{"compound": "nitrided SiO2 on Si(001)", "system": "Si dangling bond (backed by three Si, a centre of the Pb family) near the interface, 1.0 Å into the Si from interface 1, Fermi level at the VBM of Si, against H2 molecules", "method": "r2SCAN", "remark": "one site in one model; not checked against measurements", "formation energy starting from the H-saturated site, charge state q = 0 [eV]": 0.90, "formation energy starting from the H-saturated site, charge state q = -1 [eV]": 1.72}